DFT results

Within DFT (r2SCAN), Ba1 Fe1 N2(010) surface (Cmce) (outermost layer Fe, subsurface 2 N) is found to have an outer atoms move out from slab middle (Fe) of -0.31 Å.
Mg4 Pd1 Sr1(001) surface (Pmma) (outermost layer Sr, subsurface 2 Mg) was studied in DFT (r2SCAN), where its outer atoms move out from slab middle (Sr) equals -0.08 Å.
Within r²SCAN+U, Mg1 Ni1 O2(100) surface (I4$_{1}$/amd) (outermost layer Mg1 Ni1 O2, subsurface Mg1 Ni1 O2) is found to have an outer atoms move out from slab middle (Mg) of -0.04 Å, an outer atoms move out from slab middle (Ni) of -0.03 Å and an outer atoms move out from slab middle (O) of 0.01 Å.
Ag1 As1 Se2(11$\bar{2}$0) surface (R$\bar{3}$m) (outermost layer Ag1 As1 Se2, subsurface Ag1 As1 Se2) was studied in DFT (r2SCAN), where its outer atoms move out from slab middle (Ag) equals -0.20 Å, its outer atoms move out from slab middle (As) equals -0.20 Å and its outer atoms move out from slab middle (Se) equals -0.01 Å.
The (114) surface of FePd3Pt4 (I4/mmm) (ending in FePd3Pt4 over FePd3Pt4) was studied in DFT (r2SCAN), where its outer atoms move out from slab middle (Pt) equals -0.03 Å, its outer atoms move out from slab middle (Pd) equals 0.02 Å and its outer atoms move out from slab middle (Fe) equals -0.12 Å.
Within r²SCAN+rVV10, ordered HgTe$_{0.75}$Se$_{0.25}$(010) surface (Pmn2$_{1}$) (outermost layer Hg, subsurface HgTeSe) is found to have an outer atoms move out from slab middle (Hg) of -0.78 Å.
Within DFT (r2SCAN), Ge1 Ni2 Sr1(10$\bar{1}$1) surface (P6$_{3}$/mmc) (outermost layer half a plane of Ge, subsurface Ni) is found to have an outer atoms move out from slab middle (Ge) of -0.18 Å.
Within r²SCAN+rVV10, the (100) surface of Cs2DyCl5 (Pnma) (ending in 2 Cl over Cs, Cl, Dy and Cs) is found to have an outer atoms move out from slab middle (Cl) of -0.10 Å.